Calculated properties

We ran r²SCAN-D4//ωB97X-D3(BJ) on the gas-phase insertion IrH(CO)4 + SiCl2 → Ir(SiHCl2)(CO)4 (remark: the same calculation in ωB97M-V missed its lab check on transition metals' reaction enthalpies) and found that its reaction enthalpy ΔH<sub>r</sub> (298 K) is -194.8 kJ/mol.
We ran ωB97M-V/SMD//B3LYP-D4 on the wet-etch step in which aqueous F⁻ with NH<sub>4</sub>⁺ cleaves the Si-Si bond of SiH(OH)<sub>2</sub>-SiH<sub>3</sub> (cluster model of Si) (reactants plus 3 explicit H2O, preformed etchant complex conc. 1 M, associative mechanism) (remark: this method missed its lab check) and found that its free energy of activation ΔG<sub>act</sub> (25 °C, max. rise from reactants or any prior minimum) is 45.6 kJ/mol and its decadic logarithm of the Eyring–Polanyi rate per bond in s⁻¹ at 25 °C with the pre-formed etchant complex at 1 mol dm⁻³ is 4.8.
We ran TASK on r²SCAN geometries on ZnO (P63mc) with Mn on 1.39% of the Zn sites (5.9×10²⁰ cm⁻³) (periodic array of neutral dopants, at the undoped r2SCAN lattice, no spin-orbit coupling) (remark: not checked against measurements) and found that its calculated average position of the spin-majority impurity-derived gap band with respect to the valence band top is 0.62 eV, its calculated lowest energy of the dopant-induced majority-spin band in the gap, referenced to the top of the valence band is 0.60 eV, its calculated majority-spin in-gap impurity band maximum above the valence band edge is 0.65 eV, its occupied fraction of the impurity-derived majority-spin gap states is 100 %, its in-gap IB weight on Mn (majority spin, ↑) is 60 % and its contribution of the atoms neighboring Mn to the majority-spin in-gap impurity band is 26 %.
When B on Si's site next to a vacancy of N in beta-Si3N4 (P63/m) (on the N site with 3 Si neighbours at a mean 1.73 Å, net spin 1 μB at charge -1 and 0 μB at charge -2) is calculated with DFT-HSE06 (remark: one charge is never the lowest (negative U); the pair isn't bound at some charges), the transition level ε(-/2-) measured from the VBM is 4.51 eV and the transition level ε(-/2-) measured down from the CBM is 1.26 eV.
We ran harmonic transition-state theory on RPBE//rev-vdW-DF2 on the elementary step CH<sub>2</sub>CCH* + * → CH<sub>2</sub>C* + CH* on Pt(111) (remark: the barrier may be far too high, as the top wasn't joined to the reactant; no saddle, as the path falls straight to the products) and found that its 200 °C forward rate constant, log10(k/s⁻¹) is 1.4, its 300 °C forward rate constant, log10(k/s⁻¹) is 3.4, its 400 °C forward rate constant, log10(k/s⁻¹) is 4.9 and its log₁₀(k_−1/s⁻¹), reverse step, per site with θ = 1 for each reacting adsorbate, T = 300 °C is -2.1.
When a surface Hf atom (bonded to 6 O, and to N of the adsorbate; 0.9 Å below the adsorbate-free surface's top heavy atom; one of 3 alike) beside the adsorbed product of the step Ta(NMe2)5 → Ta(NMe2)4* + NMe2* on bare m-HfO<sub>2</sub>(-111) surface (adsorbate coverage of 0.76 per nm²) is calculated with HSE06 ΔSCF on r²SCAN+rVV10 geometries (remark: its lab check passed, but had no case like this; the product may have lower forms; less sure for a transition metal in a compound), the Hf 4f7/2 relative binding energy (substrate line set to zero) is 0.00 eV.
We ran rev-vdW-DF2 on the band of the bend of OH bonded to Si (mixed with the Si-O stretch of OH bonded to Si; motion of the slab's own bonds; one mode per cell) at the reacting site before the step O-SiMe3* + SiH2(NEt2)2 → O-SiH2(NEt2)* + SiMe3(NEt2) (earlier: SiMe3(NMe2) binds at O-H and loses NMe2 as HNMe2) on SiO<sub>2</sub>(101) (α-cristobalite, 4.9 single silanols/nm²) (simulation cell of 1.6 nm²) (remark: not checked against measurements) and found that its infrared intensity I<sub>⊥</sub> (per cell, field perpendicular to the surface plane) is 4.7 km/mol.
When an In atom (bonded to 6 O; 2.91 Å from the defect) at interstitial H (charge +1; as a hydroxyl; nearest metals Ga at 2.2 Å, Zn at 2.4 Å, Zn at 2.6 Å, Ga at 2.9 Å and In at 2.9 Å) in a-InGaZnO (In:Ga:Zn = 2:1:3) is calculated with DFT-r2SCAN (remark: not checked against measurements; a learned potential made the glass; without the cell's charged background, about 0.2 eV higher per unit of positive charge; with the core hole its sign may differ), the In 1s binding energy shift without final-state effects, relative to the In average in the defect-free film is 0.59 eV and the In 1s binding energy shift without final-state effects, relative to the same atom in the absence of the defect is 0.36 eV.
We ran harmonic transition-state theory on r²SCAN+rVV10//rev-vdW-DF2 on the loss of one H atom from adsorbed HCOOH to the Mo(110) surface, leaving COOH* and H*, at a PF<sub>3</sub> precoverage of 3.6 per nm² (A = 1.12 nm²) (remark: the same calculation in rev-vdW-DF2 missed its lab check on clean surfaces' barriers; any barrier to entering the layer is left out) and found that its log10(reaction probability per collision from the gas) at 300 °C, site blocking by the layer ignored is 0.0.
When hexagonal InN (P63mc) in which Ge substitutes for 2.78% of the In (dopant concentration 8.9×10²⁰ cm⁻³) (periodic neutral impurities, r2SCAN lattice of the undoped host) is calculated with DFT-r2SCAN (remark: not checked against measurements), the mean lattice strain Δa/a on cell relaxation is -0.224 %, the relative change in lattice parameter c on relaxing the cell is -0.135 %, the relative linear expansion perpendicular to c expected on cell optimization is -0.269 % and the dopant-induced linear strain normalized to dopant density is -2.52 Å³.
When a surface O atom (bonded to 3 Ru, and to Hf of the adsorbate; 0.1 Å above the adsorbate-free surface's top heavy atom) beside intact adsorbed Hf(MeCp)2Me(OMe) on (2×2)-O_hcp/Ru(0001) at θ_O = 0.25 (adsorbate coverage of 0.57 per nm²) is calculated with r²SCAN+rVV10 (remark: at best metastable, as a reacted form is lower), the shortest O–Ru bond length is 2.02 Å, the longest O–Ru bond length is 2.12 Å and the length of the O-Hf bond to the adsorbed species is 2.20 Å.
When gaseous MgClI (name: chloroiodomagnesium) is calculated with binary-encounter-Bethe (BEB) theory on G0W0 levels//ωB97X-D3(BJ) (remark: this method missed its lab check), the peak electron-impact TICS is 11.7 Å².
We ran DFT-HSE06 on interstitial O near the interfaces of the Hf<sub>0.5</sub>Zr<sub>0.5</sub>O<sub>2</sub>/SiO<sub>2</sub> stack on Si(001) (4.6 Å into the amorphous Hf0.5Zr0.5O2 from interface 3, the second interface of SiO2 with Hf0.5Zr0.5O2, bonded to 1 Hf + 2 Zr at charge -2) (remark: one site in one model; shallow levels aren't counted) and found that its stable defect charge state q from VBM to CBM of Si is -2 e.
When Sr-doped antipolar orthorhombic Pbca Hf<sub>0.5</sub>Zr<sub>0.5</sub>O<sub>2</sub> with 3.12% Sr on the cation sites and 1.56% charge-compensating O vacancies on the O sites (lattice-matched to the polar phase's (001) plane under -3% biaxial strain, own minimum-energy orientation, cation disorder from a single Zr<sub>16</sub>Hf<sub>15</sub>SrO<sub>63</sub> SQS) is calculated with DFT-r2SCAN (remark: not checked against measurements), the smallest pseudocubic lattice constant is 4.905 Å, the middle pseudocubic lattice parameter is 5.119 Å and the largest pseudocubic lattice parameter is 5.315 Å.
When vacancy-mediated vanadium diffusion in iridium dioxide (P4<sub>2</sub>/mnm, no. 136) (Ir sublattice, paired with V_Ir, rich limits at the elemental references or the onset of spontaneous vacancy formation, other compounds not considered) is calculated with DFT-r2SCAN (remark: this method missed its lab check; diffusion in real samples may be far faster), the diffusion activation energy at the equilibrium vacancy concentration under Ir-rich conditions is 8.21 eV and the diffusion activation energy at the equilibrium vacancy concentration under O-rich conditions is 5.36 eV.
When an N atom (bonded to 2 C and Zr, and to Ta of the surface; N-C 1.47 Å, N-Zr 2.19 Å, N-surface Ta 2.31 Å) of intact adsorbed ZrCp(NMe2)3 on clean c-TaN(100) with a distorted structure (adsorbate coverage of 0.65 per nm²) is calculated with r²SCAN ΔSCF on r²SCAN+rVV10 geometries (remark: its lab check passed, but had no case like this; the thin slab distorts; the surface is metastable, as it has a lower form; the slab is probably too thin, so it may be 0.4 eV off), the binding energy of the N 1s photoemission line (zero at the Fermi level, calibrated using one measured line) is 399.65 eV, the N 1s relative binding energy (substrate line set to zero) is 1.23 eV, the initial-state contribution to the N 1s core-level shift relative to the substrate peak is 0.22 eV and the relaxation contribution to the N 1s chemical shift with respect to the substrate peak is 1.01 eV.
When Ru on Al's site in ScAl (Pm-3m) (rich limits set by the pure elements or spontaneous vacancies, ignoring other compounds) is calculated with PBEsol on r²SCAN geometries (remark: not checked against measurements), the dissolution energy of Ru from bulk Ru (Sc-rich) is -1.47 eV and the dissolution energy of Ru from bulk Ru (Al-rich) is -0.54 eV.
When an O atom (bonded to 3 Ga; 2.79 Å from the defect) (the higher in coupling of 2 such) at an O vacancy holding one H (charge +1; as H on metal; the missing O was bonded to 3 Ga; nearest metals Ga at 1.7 Å, Ga at 2.3 Å, Ga at 2.5 Å, Ga at 2.9 Å and Ga at 3.3 Å) in amorphous Ga-Zn-O with Ga:Zn = 5:1 is calculated with HSE06 on r²SCAN geometries (remark: such values missed their lab check; a learned potential made the glass), the NQCC C_Q for ¹⁷O is 6.28 MHz.
When the reaction P-O + CH3OH → P-OCH3 + H-O of one molecule with one P-O bond in PSG with a cation fraction P/(P + Si) of 1/9 (model Si<sub>32</sub>P<sub>4</sub>O<sub>74</sub>) (mean value for 3 representative bonds) is calculated with rev-vdW-DF2 on r²SCAN+rVV10 geometries (remark: the same calculation in r2SCAN+rVV10 missed its lab check on reaction energies; the glass is a bond-switching model; at some sites the search may have missed a lower form), the energy change on reaction, starting from the free gas and the gas-free glass (negative when favoured) is 0.43 eV.
When the etch step Cl2(g) → Cl (on the site's neighbour Si) + Cl (on the site's own Si), with the surface's Si-Si parted (the first reaction of Cl2 near the Si-Si back bond of (*O)(*Si)(*SiCl)SiCl; O inserted in one of its back bonds) on chlorine-passivated Si(100)-2×1 surface with one chlorine atom on each dimer atom (in-plane cell area of 1.18 nm²) is calculated with r²SCAN+rVV10, the TS bond distance of the Cl–Cl bond cleaved in the reaction is 2.14 Å.
When interstitial oxygen in amorphous gallium zinc oxide (Ga:Zn = 2:1) (at a site where it rests at charge 0 as a peroxide ion, with O bonded to Ga at 1.89 Å, Ga at 2.00 Å, Zn at 2.45 Å, and O bonded to Zn at 1.97 Å, Ga at 2.07 Å, Fermi level at the conduction band minimum, against ½O2) is calculated with HSE06 (relaxed in HSE06) (remark: a learned potential made the glass; not checked against measurements, and a related check on crystals missed; one site in one model), the E<sub>form</sub>, charge state -1 is 0.01 eV.
When interstitial Ag in zinc-blende GaAs (F-43m) (charge +1) is calculated with DFT-r2SCAN (remark: such values missed their lab check; one k-point can split like atoms by about 0.3 eV), the As 3d ΔBE (initial state, defective minus perfect crystal, 6-atom average at 2.9 Å from the defect center) is 0.33 eV.
When molybdenum interstitial in amorphous TeO<sub>2</sub> (net charge +5, Fermi energy at midgap, cell average over ground-state sites) is calculated with DFT-r2SCAN (remark: not checked against measurements; a learned potential made the glass), the solution energy referenced to bulk Mo is -0.76 eV and the formation energy with μ_Mo set to the energy of an isolated Mo atom is -6.37 eV.
We ran LAK on r²SCAN geometries on a Zn atom (bonded to 5 O; to 4 O without the defect; 2.61 Å from the defect) at interstitial H (charge +1; as a hydroxyl; nearest metals Ga at 2.4 Å, Zn at 2.5 Å, Zn at 2.6 Å, Zn at 2.8 Å and Ga at 2.9 Å) in amorphous Ga-Zn-O with Ga:Zn = 1:2 (remark: such values missed their lab check; a learned potential made the glass; includes a lasting rearrangement of the glass; the sign means little, as η is near 1) and found that its QCC C_Q for Zn-67 is 21.3 MHz.
We ran harmonic transition-state theory on RPBE//rev-vdW-DF2 on the reaction SiH2Br2* → SiHBr2* + H* on Si-terminated C49-TiSi2(021) (axes a < c < b) (remark: the path may rise further; only an estimate, as no saddle converged; the reactant is unbound in this method, so this means little) and found that its 200 °C forward rate constant, log10(k/s⁻¹) is 4.7, its 300 °C forward rate constant, log10(k/s⁻¹) is 5.9 and its 400 °C forward rate constant, log10(k/s⁻¹) is 6.8.
We ran DFT-r2SCAN on an O vacancy holding one H in amorphous In-Sn oxide (In:Sn = 9:1) (8 sampled sites that can trap electrons, Fermi level at the conduction band minimum) (remark: a learned potential made the glass; not checked against measurements) and found that its proportion of sites with equilibrium charge state +1 is 100 %.
When the fluorine–gallium complex (F<sub>O</sub>–Ga<sub>Hf</sub>) in HZO (Pc, no. 7) (polar orthorhombic phase, Hf and Zr in alternate (001) planes, charge +1, spin 1/2, on the O site with 2 Hf and 1 Zr at a mean 2.11 Å, about C1 symmetry, nucleus: Ga with 5 O at 1.89 to 2.05 Å, part of the defect, 2.02 Å from the atom with the most spin) is calculated with DD-PBE0 on HSE06 geometries (remark: a lower, rearranged state exists; the isotropic part lacks core polarization), the A<sub>iso</sub>(⁶⁹Ga) is -73.7 MHz and the ⁶⁹Ga anisotropic hyperfine parameter b (A∥ = a + 2b) is -0.99 MHz.
When CF<sub>2</sub> adsorption on the bare tetragonal-phase SrTiO<sub>3</sub>(001) slab, SrO termination (coverage 0.83 per nm², reacted: split into CO (with O from the surface, on Sr), F (on Sr and Ti) and F (on Sr), 2 C-F bonds opened) is calculated with RPBE-D3//r²SCAN+rVV10 (remark: not checked against measurements; the real surface's reconstruction is left out; other products may be lower), the adsorption energy with surface reaction, referenced to the gas-phase molecule (exothermic negative) is -4.91 eV.
We ran DD-PBE0 on HSE06 geometries on C on N's site next to Ge on Al's site in wurtzite AlN (P63mc) (charge -1, spin 1/2, about Cs symmetry, nucleus: Al with 4 N at 1.87 to 1.91 Å, 2.95 Å from the atom with the most spin, mean of 2 alike) (remark: this charge is never the stable one) and found that its ²⁷Al quadrupolar coupling constant is -3.58 MHz and its local spin population from Voronoi analysis is 0.032 electrons.
We ran RPBE on r²SCAN geometries on W-site Re in amorphous W<sub>4</sub>N (average over sites) (remark: not checked against measurements; a learned potential made the glass) and found that its substitutional formation energy referenced to bulk Re and bulk W is -0.14 eV.
When the second transition state in the aqueous cleavage of the Si-N bond of SiF2-NH in the ring SiF2NH(SiH2NH) (a cluster model of silicon nitride) by HF2⁻ (3 further explicit waters, etchant at 1 mol/L, associative path; at this point: 2 H transfers) is calculated with ωB97M-V/SMD//B3LYP-D4, the Si-N Wiberg bond order (bond to the leaving group) is 0.77, the IAO atomic charge at the Si centre is 1.93 e and the partial charge on the leaving nitrogen from intrinsic atomic orbital analysis is -1.20 e.
When an antimony substitutional on silicon in disilicon dinitride oxide (Cmc2<sub>1</sub>, no. 36) (total magnetic moment 0 μB for q = -1 and 1 μB for q = -2) is calculated with HISS (remark: one charge is never the lowest (negative U); the same atoms are lower as another defect), the generalised configuration coordinate offset ΔQ between the -1 and -2 charge states is 4.88 amu^½ Å and the maximum atomic displacement between charge states -1 and -2 is 0.57 Å.